Computed values

Within r2SCAN+SOC, a Cd_Ag center (4-fold site) in Sr2Ag3ZnAl4 intermetallic [C222] (1/9 substitution) (remark: doubtful: it includes the strain energy of another functional's geometry) is found to have an energy of substitution of 0.1 eV.
A Lu_Gd center in GdNi2 intermetallic [Fd-3m] (1/8 substitution) was studied in PET-OMat-S (machine-learned potential), where its energy of substitution equals -0.3 eV.
A S_P center (site 3 of 6) in In3Ga4P6As [Imm2] (1/12 substitution) was studied in r2SCAN+rVV10, where its energy of substitution equals 0.5 eV.
An Au_Ru center (site 1 of 2) in Ru4RhAl5 intermetallic [P4/mmm] (1/16 substitution) was studied in r2SCAN, where its energy of substitution equals 0.1 eV.
Within r2SCAN+rVV10, a Co_Ti center in zirconium titanium telluride (ZrTiTe4) [P2/m] (1/4 substitution) is found to have an energy of substitution of 2.9 eV.
Within r2SCAN, a Mg_Ca center in CaIn2Bi2 intermetallic [P6_3/mmc] (1/6 substitution) (remark: doubtful: it includes the strain energy of another functional's geometry) is found to have an energy of substitution of 1.9 eV.
Within HSE06, a Li_Ag center in wurtz-stannite Ag2CdSnS4 (1/8 substitution) is found to have an energy of substitution of -2.0 eV.
Within r2SCAN+D3(BJ)-ATM, an O_B center (site 2 of 4) in beta-B3Si (1/48 substitution) is found to have an energy of substitution of 1.4 eV.
A B_Te center in palladium ditelluride (PdTe2) [P-3m1] (1/18 substitution) was studied in PBEsol, where its energy of substitution equals 3.0 eV.
Within TM, a Nb_Ti center in NiAs-type titanium monoselenide (1/18 substitution) (remark: doubtful: it includes the strain energy of another functional's geometry) is found to have an energy of substitution of 0.9 eV.
Within HSE06, Co substituting for In in In6Ga2PtO8 [Fm-3m] (1 in 12) (remark: doubtful: it includes the strain energy of another functional's geometry) is found to have an energy of substitution of 1.2 eV.
Within r2SCAN, a vanadium substitutional on osmium in Rb2OsF2Br4 [C2/m] (1/4 substitution) is found to have an energy of substitution of -4.5 eV.
Bi substituting for Al (next to 5 Al and 6 Cu) in eta2-AlCu [C2/m] (1 in 15) was studied in HSE06, where its energy of substitution equals 1.8 eV.
A Pb_In center (6-fold site) in indium bismuth sulfide (In3Bi3S8) [R-3m] (1/6 substitution) was studied in WC (remark: doubtful: it includes the strain energy of another functional's geometry), where its energy of substitution equals -0.1 eV.
An O_N center in filled β-Mn-type Mo3Ni2N (1/4 substitution) was studied in r2SCAN, where its energy of substitution equals -0.8 eV.
Pt substituting for Mo in TiMoSi [Pnma] (1 in 8) was studied in r2SCAN+D3(BJ)-ATM+SOC (remark: doubtful: it includes the strain energy of another functional's geometry), where its energy of substitution equals -0.2 eV.
An Al_Ta center in tantalum disulfide (TaS2) [R-3m] (1/8 substitution) was studied in HSE06+D3(BJ) (remark: doubtful: it includes the strain energy of another functional's geometry), where its energy of substitution equals 0.6 eV.
Within r2SCAN, an Au_Hg center in cadmium mercury selenide (Cd3HgSe4) [Pmn2_1] (1/4 substitution) is found to have an energy of substitution of 1.5 eV.
Within PET-MAD-S 1.6 (machine-learned potential), a Zr_Ta center (site 1 of 3) in tantalum molybdenum carbide (TaMoC2) [P3] (1/9 substitution) is found to have an energy of substitution of 0.3 eV.
A Si_Al center (site 4 of 6) in Ru2NiAgAl6 intermetallic [C2] (1/18 substitution) was studied in PBEsol, where its energy of substitution equals 0.8 eV.
Within r2SCAN+rVV10, an Al_Sn center (site 1 of 4) in Sn2SSe3 [P3m1] (1/12 substitution) is found to have an energy of substitution of -0.3 eV.
Within HSE06+D3(BJ), a Hf_Ti center in Ti2PS2 [R-3m] (1/14 substitution) (remark: doubtful: it includes the strain energy of another functional's geometry) is found to have an energy of substitution of -0.5 eV.
A Nb_U center (next to 2 Fe and 12 Si) in uranium iron silicide (U3Fe2Si7) [P2/m] (1/6 substitution) was studied in LDA (remark: doubtful: it includes the strain energy of another functional's geometry), where its energy of substitution equals 0.7 eV.
Within r2SCAN, a Mo_Zr center (next to 3 Si and 4 Zn) in zirconium zinc silicide (Zr2ZnSi) [C2] (1/14 substitution) is found to have an energy of substitution of 1.5 eV.
A Cu_Co center (site 2 of 2) in calcium cobalt phosphide (CaCo2P2) [P3_221] (1/12 substitution) was studied in r2SCAN+rVV10, where its energy of substitution equals 1.5 eV.
Within r2SCAN+rVV10, a Co_Rh center in ScRhPtSn intermetallic [I-4m2] (1/8 substitution) is found to have an energy of substitution of 1.1 eV.
Within r2SCAN, a Sc_Zr center in Zr2Co intermetallic [I4/mcm] (1/16 substitution) is found to have an energy of substitution of 0.1 eV.
Within r2SCAN+D3(BJ), Si substituting for Al in AuAlS2 [Ibam] (1 in 8) is found to have an energy of substitution of 3.2 eV.
A Sb_Ti center in dititanium carbide (Ti2C) [I4_1/amd] (1/16 substitution) was studied in HSE06 (remark: doubtful: it includes the strain energy of another functional's geometry), where its energy of substitution equals 3.5 eV.
Within PET-OMat-S (machine-learned potential), a S_N center in manganese palladium nitride (Mn7PdN2) [P4/mmm] (1/8 substitution) is found to have an energy of substitution of 2.5 eV.
Within PET-OMAD-S (machine-learned potential), Cu substituting for Au in Zr2PdAu [P4/mmm] (1 in 8) is found to have an energy of substitution of 1.0 eV.
A Ti_Ag center in L12 Pt3Ag [Pm-3m] (1/8 substitution) was studied in r2SCAN, where its energy of substitution equals -4.0 eV.